HfO2 [Pca21], Si on Hf's site next to interstitial O, charge +1, spin 1/2, about C1 symmetry, nucleus: O with 1 Si at 1.89 Å and 2 Hf at 2.09 to 2.17 Å, 2.39 Å from the atom with the most spin | PBEsol on HSE06 geometries (remark: the electron may be partly the host's own) | a_iso(¹⁷O): -3.93 MHz | ¹⁷O anisotropic hfi parameter (A∥ − a)/2: -10.5 MHz | quadrupolar coupling constant χ of oxygen-17: -3.00 MHz | integrated spin magnetization in the atom's Voronoi volume: 0.065 electrons